Sr4Ca11AgO16 (I4/mmm) by r2SCAN → bulk modulus B0 108 GPa
FeB-type YPt by r2SCAN+rVV10 → crystal density 10.83 g/cm³, energy above the convex hull of competing phases -93 meV/atom, crystal binding energy relative to isolated atoms 6.55 eV/atom, N(EF) 0.56 per eV per atom
Sr₂Mg₂Al₁₅ (R3̄m) by r2SCAN → net magnetization 0.0 μB per atom
Ca2La2MgTi3O12 (P1) by r2SCAN → crystal density 5.08 g/cm³, energy above the convex hull of competing phases 14 meV/atom, crystal binding energy relative to isolated atoms 6.59 eV/atom
Sr₂₂Nb₁₀O₄₇ (P1) by HSE06 → calculated band gap 4.5 eV
Na₂Ge₃P₃ (C2/m) by r2SCAN → E_f -0.3 eV/atom
Ti2CoRh (P4/mmm), (212) surface by r2SCAN → E_surf 2.3 J m-2
4H-tin disulfide by r2SCAN+rVV10 → net magnetization 0.0 μB per atom
chalcopyrite zinc tin arsenide(110) surface by the study of adsorption in HSE06 (starting from r2SCAN+rVV10's structures) → HSE06-calculated oxygen adsorption energy ΔE_O 1.34 eV, HSE06-calculated sulfur adsorption energy ΔE_S 0.17 eV, HSE06 adsorption energy of O relative to that of S 1.18 eV
RbGd2CuSe4 (Cmcm) by r2SCAN → largest local moment 6.98 Bohr magnetons, μ_0M_s 0.00 T, lowest energy among non-FM spin configurations, referenced to FM -4 meV per magnetic atom
MnCuGa (Imma) by r2SCAN → V/N 14 A^3/atom
Pr12Si5Se28 (P1) by HSE06 (remark: 4f levels left out) → calculated band gap 1.6 eV